- tetragonal ZnPd9Ti2 (P4/mmm): r2SCAN states at the Fermi level per eV per atom of its element (Ti 3d) 0.63, states at the Fermi level per eV per atom of its element (Pd 4d) 0.47, states at the Fermi level per eV per atom of its element (Zn 3d) 0.015
- trigonal AgBa3Te2O9 (P-3m1): r2SCAN daylight through a 10 nm film 77 %, width of hyperbolic range 0.48 eV, mean interband ε2 from 800 to 2500 nm 0.21
- orthorhombic BiCe3O4Cl4 (Pmm2): r²SCAN+U field gradient Vzz (Bi) -16.6 ×10²¹ V/m², field gradient's asymmetry (Bi) 0.73, quadrupole coupling size (Bi) 169 MHz, highest NQR line (Bi) 26.9 MHz
- hexagonal GaIrNb (P-62m), 193Ir Mössbauer effect: r2SCAN mean isomer shift against Ir metal 0.50 mm/s
- monoclinic ScAuCaSe3 (P21/m): r2SCAN interband ε2 (3 eV) 8.9, interband ε2 (5 eV) 7.9
- orthorhombic Nb2HfSb (Cmcm): r2SCAN electrons per atom (filled shells, Hf 5d) 3.3, band centre from the Fermi level (filled shells, Hf 5d) -2.30 eV, electrons per atom (filled shells, Nb 4d) 4.3, band centre from the Fermi level (filled shells, Nb 4d) -1.83 eV, electrons per atom (filled shells, Sb 5s) 1.4, band centre from the Fermi level (filled shells, Sb 5s) -10.78 eV
- trigonal FeCu2Sr3O9 (P-3m1): r2SCAN energy of formation -1.8 eV/atom
- hexagonal In3AgPd2Y3 (P-62m): r2SCAN states at the Fermi level 0.51 per eV per atom